Computed values

When GeLiRhZr [F-43m] is calculated with GGA-PBEsol, the ε_s is 28.3.
We ran r²SCAN on HgPb3S3Te [Pmm2] and found that its frequency of the lowest Γ-point optical mode (negative values denote imaginary frequencies) is -27.27 cm^-1.
We ran SevenNet-l3i5 (machine-learned potential) on AuCa2CuN [P4/mmm] and found that its c44 is 26.76 GPa, its Hill-averaged Poisson ratio is 0.287, its polycrystalline P-wave velocity is 3.964 km/s, its transverse elastic wave velocity in the polycrystal is 2.166 km/s and its θ_D from elastic constants is 270.5 K.
We ran vdW-DF-cx on Al2CaO6Ti [R3] and found that its calculated min. direct gap is 3.256 eV.
When GaInSSe [R3m] (-3% biaxial strain in the (0001) plane) is calculated with PBEsol on HSE06 bands + spin-orbit coupling, the 300 K electron mobility averaged over x, y and z is 115.0 cm² V⁻¹ s⁻¹, the electron mobility at room temperature averaged over directions in the strained plane is 108.3 cm² V⁻¹ s⁻¹, the electron mobility perpendicular to the strained plane at room temperature is 128.4 cm² V⁻¹ s⁻¹, the p-type carrier mobility at room temperature (orientational average) is 65.69 cm² V⁻¹ s⁻¹, the 300 K average hole mobility in the plane of the applied strain is 98.33 cm² V⁻¹ s⁻¹ and the μ_h,⊥ (⊥ to strained plane, T = 300 K) is 0.410 cm² V⁻¹ s⁻¹.
We ran r2SCAN-L on AgPt3Ru2 [P4/mmm] and found that its mean atomic volume is 15.3 Å³ per atom.
We ran LDA on AuPt [R-3m] and found that its DOS near E_F (about ±0.4 eV) is 0.702 states/eV per atom.
When LaBrI2 [P21/m] is calculated with vdW-DF-cx, the mean atomic volume is 34.6 Å³ per atom.
We ran optB88-vdW on GeTi3 [Cmcm] and found that its mean atomic volume is 16.1 Å³ per atom.
When Mg2V2O7 [P-1] is calculated with GGA-PBEsol (remark: without LO-TO splitting), the highest optical phonon frequency at Γ is 1022 cm^-1.
We ran vdW-DF-C09 on C4Cr2SiTi [P3m1] (remark: doubtful: it includes the strain energy of another functional's geometry) and found that its formation energy is 0.14 eV atom⁻¹.
When AgInSn2 [P4/mmm] is calculated with HSE06, the frequency of the lowest Γ-point optical mode (negative values denote imaginary frequencies) is 32.06 cm^-1.
When NbNi [P4/mmm] is calculated with r²SCAN, the mean atomic volume is 14.0 Å³ per atom.
When GaHf2Mn3 [R-3m] is calculated with HSE06, the mean atomic volume is 14.4 Å³ per atom.
We ran r²SCAN on hexagonal barium dibromide [P-62m] (+3% uniaxial strain along [1-100], other dimensions held) (remark: without LO-TO splitting) and found that its highest optical phonon frequency at Γ is 132 cm^-1.
We ran GGA-PBEsol on Ge3PbSi3Sn [Pm] and found that its smallest first-neighbour distance of germanium is 2.426 Å and its distance from germanium to the furthest atom in its first coordination sphere is 2.658 Å.